{"formula": "otherwise H-passivated Si(001)-(2 × 1) surface", "case": "reaction Ga(CH3)2* + H* → GaCH3* + CH4(g) (elimination from an adsorbed fragment; the group's CH3 leaves with the other site's H, and its Ga atom bonds to that site) at neighbouring atoms of two dimers in one row (Si-Ga(CH3)2 and Si-H), 2.36 nm² cell", "xc": "RPBE//r2SCAN+rVV10", "remark": "not checked against measurements", "activation energy [eV]": 1.96, "reverse activation energy relative to the adsorbed products [eV]": 1.79}
{"formula": "hydrogen-passivated silicon (110) surface outside the reaction site", "case": "reaction F* + H* → HF(g) (recombinative desorption) at two top atoms that face each other across a trough (Ge-F and Ge-H), 1.25 nm² cell", "xc": "r2SCAN+rVV10", "remark": "this method missed its lab check on barriers", "activation barrier [eV]": 1.91, "reverse activation energy from the adsorbed products [eV]": 0.02, "overall kinetic barrier for reaction and desorption (largest cumulative climb between any state and a later one) [eV]": 2.11}
{"formula": "biaxially strained (−3.0%) clean Si(001)-(2×1)", "case": "reaction In (second layer) + Si (top layer) → In (top layer) + Si (second layer) (direct exchange between the top two layers; the two bonded atoms swap places directly, with no adatom or vacancy to help), 2.22 nm² cell", "xc": "rev-vdW-DF2//r2SCAN+rVV10", "remark": "not checked against measurements; the surface rearranged as it relaxed", "reaction barrier, largest energy increase from a minimum to a saddle [eV]": 0.49, "activation energy of the reverse reaction [eV]": 1.36}
{"formula": "Ge(100)-(2×1), with one I on each dimer atom", "case": "etch step (*Ge)2(*GeI)GeI + H2O(g) + H2O(g) → (*Ge)2(*GeI)Ge(OH) + HI(g) + H2O(g) (H2O replacing I, with a second H2O as the proton's relay), 1.28 nm² cell", "xc": "HSE06-D3(BJ)//r2SCAN+rVV10", "remark": "r2SCAN+rVV10 missed its lab check on barriers; the saddle covers only part of the step", "activation energy from the adsorbed state [eV]": 1.04, "energy of the TS referenced to the separated reactants [eV]": 0.47, "reverse barrier height referenced to an intermediate [eV]": 0.61, "overall barrier height with desorption, max(E_j − E_i) for state j after state i [eV]": 1.52}
{"formula": "β-phase Si3N4(0001) at coverages of 6.0 NH2 nm⁻² and 6.0 NH nm⁻²", "case": "reaction N-W(NtBu)2(NMe2)* + NH3 + NH3 → N-W(NtBu)2(NH2)* + HNMe2 + NH3 (co-reactant's ligand exchange; following N-H* + W(NtBu)2(NMe2)2 → N-W(NtBu)2(NMe2)* + HNMe2; the grafted W is bonded to one NH of the surface), 1.50 nm² cell", "xc": "HSE06-D3(BJ)//r2SCAN+rVV10", "remark": "r2SCAN+rVV10 missed its lab check on barriers; a higher saddle may lie on the way", "activation energy from the adsorbed state [eV]": 2.05, "E(TS) − E(separated reactants) [eV]": 1.31, "reverse activation energy relative to the adsorbed products [eV]": 0.88}
{"formula": "α-cristobalite SiO2(101) with 4.9 single silanols per nm²", "case": "reaction O-GeH3* + NH3 → O-GeH2(NH2)* + H2 (co-reactant's ligand exchange; following O-H* + Ge2H6 → O-GeH3* + GeH4; the grafted Ge is bonded to one O of the surface; GeH3 = germyl), 1.63 nm² cell", "xc": "HSE06-D3(BJ)//r2SCAN+rVV10 with a ωB97M-V cluster correction", "remark": "r2SCAN+rVV10 missed its lab check on barriers", "activation energy from the adsorbed state [eV]": 1.88, "E(TS) − E(separated reactants) [eV]": 1.23, "reverse activation energy relative to the adsorbed products [eV]": 1.61}
{"formula": "otherwise H-covered 3C-SiC(001)-2×1", "case": "reaction B(CH3)3(g) → B(CH3)2* + CH3* (dissociative adsorption) at the two atoms of one dimer (bare Si and bare Si), 1.52 nm² cell", "xc": "RPBE//r2SCAN+rVV10", "remark": "r2SCAN+rVV10 missed its lab check on barriers; a lower path may exist", "activation energy from the adsorbed state [eV]": 0.09, "apparent barrier referenced to separated reactants [eV]": 0.50, "E_b,rev from an intermediate state [eV]": 1.89, "overall energy barrier (largest rise from any state to a later one) [eV]": 0.50}
{"formula": "otherwise uncovered (110) surface of InSb", "case": "reaction Cl* + H* → HCl(g) (recombinative desorption) at two bonded surface atoms (In-Cl and Sb-H), 1.80 nm² cell", "xc": "rev-vdW-DF2//r2SCAN+rVV10", "remark": "r2SCAN+rVV10 missed its lab check on barriers", "activation barrier [eV]": 0.98, "reverse activation energy from the adsorbed products [eV]": 0.53}
{"formula": "otherwise clean GaAs(110)", "case": "reaction CH3* + H* → CH4(g) (recombinative desorption) at two bonded surface atoms (In-CH3 and As-H), 1.35 nm² cell", "xc": "RPBE//r2SCAN+rVV10", "remark": "r2SCAN+rVV10 missed its lab check on barriers; a higher saddle may lie on the way", "activation barrier [eV]": 1.52, "reverse activation energy from the adsorbed products [eV]": 2.24}
{"formula": "bare W(110)", "case": "reaction Me* + H* → CH4 (ligand's removal by adsorbed hydrogen; following CH4 → Me* + H*), 1.13 nm² cell", "xc": "RPBE//r2SCAN+rVV10", "remark": "not checked against measurements", "reaction barrier starting from an intermediate, E_act [eV]": 1.38, "ΔE‡_rev, largest rise from a minimum to a saddle [eV]": 0.95}
{"formula": "Nb(110) whose terrace holds 0.8 F atoms per nm²", "case": "etch step *NbO + *F → NbOF(g) (the Nb is an adatom, and takes F from the terrace), 1.23 nm² cell", "xc": "rev-vdW-DF2//r2SCAN+rVV10", "remark": "not checked against measurements; a higher saddle may lie on the way; its electronic state is in doubt", "activation barrier [eV]": 0.32}
{"formula": "LaAlO3 with an amorphous structure", "case": "reaction Al-O + CH3OH → Al-OCH3 + H-O of one molecule with one Al-O bond, at one 1.81 Å bond picked as typical, with the attacked Al bonded to 4 O, and the leaving O to 2 Al and 2 La at angles of 94°, 97° and 158° to the bond", "xc": "rev-vdW-DF2 on r2SCAN+rVV10 geometries", "remark": "barely checked against measurements; a learned potential made the glass; other bonds change too; probably about 0.2 eV too low, to judge by coupled cluster on molecules; the search is unsure in glasses with a metal; includes the molecule's move from another atom, where it may react more easily; the attacked bond doesn't fully break", "activation barrier ΔE‡ referenced to the molecule's most stable precursor state at the bond [eV]": 1.05}
{"formula": "Ru(10-10) whose terrace holds 4.4 F atoms per nm²", "case": "etch step *RuO3 + *F → RuO3F(g) (the Ru is an adatom, and takes F from the terrace), 0.92 nm² cell", "xc": "r2SCAN+rVV10", "remark": "not checked against measurements; its electronic state is in doubt; r2SCAN+rVV10's magnetism here may be an artefact; the saddle may be that of another motion", "activation barrier [eV]": 0.20, "reverse activation energy from the adsorbed products [eV]": 0.47}
{"formula": "otherwise hydrogen-terminated diamond(110)", "case": "reaction C2H2(g) → C2H2* (addition to dangling bonds; one C atom bonds to each site) at two top atoms that face each other across a trough (bare C and bare C), 1.07 nm² cell", "xc": "ωB97M-V//r2SCAN+rVV10", "remark": "r2SCAN+rVV10 missed its lab check on barriers", "activation energy from the adsorbed state [eV]": 0.59, "apparent barrier referenced to separated reactants [eV]": 0.31, "activation energy of the reverse reaction [eV]": 5.35, "overall energy barrier (largest rise from any state to a later one) [eV]": 0.59}
{"formula": "bare GaP(110)", "case": "etch step *PH2 + *PH → *P + PH3(g) (PH3 forming from PH2 and a neighbouring PH; once the site has reacted with 3 HF), 1.25 nm² cell", "xc": "rev-vdW-DF2//r2SCAN+rVV10", "remark": "not checked against measurements; the initial surface may have a lower form", "energy barrier [eV]": 0.72}
{"formula": "InP(110) at zero adsorbate coverage", "case": "etch step *InF + HF(g) → *InF-F + H (on 1 P), where F is shared with In (HF splitting its H-F bond; once the site has reacted with 1 HF), 1.47 nm² cell", "xc": "HSE06-D3(BJ)//r2SCAN+rVV10", "remark": "not checked against measurements; a barrierless path may exist; a higher saddle may lie on the way; a lower path may exist", "activation energy from the adsorbed state [eV]": 0.79, "energy of the TS referenced to the separated reactants [eV]": -0.27, "reverse barrier height referenced to an intermediate [eV]": 0.44}